DFT results

| Formula | Symmetry | System | Method | Result |
|---|---|---|---|---|
| orthorhombic Y2TiO5 | Pnma, No. 62 | - | HSEsol | computed band gap 5.27 eV |
| BiSc3S6 | P21/m | start: r²SCAN | GW (G0W0@r²SCAN) | computed band gap 2.75 eV |
| Cu2HgSnSe2S2 | C2, No. 5 | - | r²SCAN | G-modulus 23 GPa; Young's modulus E 62 GPa |
| LuPt3B | P4mm | - | r²SCAN | G-modulus 57 GPa; Young's modulus E 156 GPa |
| Bi2MgSnO6 (bismuth magnesium tin oxide) | R3, No. 146 | - | G0W0@r²SCAN (with r²SCAN's spin-orbit coupling added) | computed G0W0+SOC direct band gap 4.37 eV; computed E_g,dir − E_g (G0W0+SOC) 0.27 eV |
| Nd2ZnPtO6 (neodymium zinc platinum oxide) | P21/c, No. 14 | - | r²SCAN | mean atomic volume 12.3 Å3/atom |
| Bi2Ti4O11 (bismuth titanium oxide) | C2/c, No. 15 | - | HSE06 | computed lowest direct bandgap 3.95 eV |
| Fe3Co4Ge2 (iron cobalt germanide) | P-3m1, No. 164 | - | r²SCAN | mean atomic volume 11.6 Å3/atom |
| intermetallic Sc2PdAl | P4/mmm, No. 123 | - | r²SCAN | formation energy -0.70 eV atom⁻¹ |
| AgGe2Te3 | P-3m1, No. 164 | point defect V_Ge^×, Ge-rich | r²SCAN+rVV10 | energy of formation 0.47 eV |
| Ca7NiSc16Se32 (calcium nickel scandium selenide) | C2/m, No. 12 | - | r²SCAN | formation energy -1.97 eV atom⁻¹ |
| K2LiNbO4 (potassium lithium niobium oxide) | P21/c, No. 14 | (110) surface plane | r²SCAN | surface energy per unit area 0.32 J/m2 |
| intermetallic Ti5Nb3 | Pmm2, No. 25 | - | r²SCAN | magnetic moment per atom 0.00 Bohr magnetons per atom |
| KBaBiO4 (potassium barium bismuth oxide) | I4mm, No. 107 | - | r²SCAN+rVV10 | magnetic moment per atom 0.00 Bohr magnetons per atom |
| Mg5TeSe4 | I-4m2, No. 119 | - | r²SCAN+rVV10 | formation energy -1.35 eV atom⁻¹ |
| Ho2AuIn3 | P3m1 | - | r²SCAN | formation energy -0.70 eV atom⁻¹ |
| Y3InN (yttrium indium nitride) | Pm-3m, No. 221 | (100) surface plane | r²SCAN | r2SCAN-calculated energy of nondissociative adsorption of H2 -0.29 eV |
| BaZn2O3 (barium zinc oxide) | Cmc21, No. 36 | - | G0W0@r²SCAN (with r²SCAN's spin-orbit coupling added) | computed G0W0+SOC direct band gap 4.01 eV; computed E_g,dir − E_g (G0W0+SOC) 0.00 eV |
| K3GdBr6 (potassium gadolinium bromide) | C2, No. 5 | (131) surface plane | r²SCAN+rVV10 | surface energy per unit area 0.24 J/m2 |
| Mg5Se4S | Immm, No. 71 | - | G0W0@r²SCAN (with r²SCAN's spin-orbit coupling added) | computed G0W0+SOC direct band gap 3.63 eV; computed E_g,dir − E_g (G0W0+SOC) 0.06 eV |
| intermetallic Nb2Al | P42/mnm, No. 136 | (001) surface plane | r²SCAN | work function φ 3.99 eV |
| Ti4N3 | C2/m | - | r²SCAN | formation energy -1.77 eV atom⁻¹ |
| Li2Sr3Sn5 | P4/mbm | - | r²SCAN | formation energy -0.59 eV atom⁻¹ |
| Zn3WN4 | Pmn21 | - | r²SCAN | bulk modulus B 162 GPa |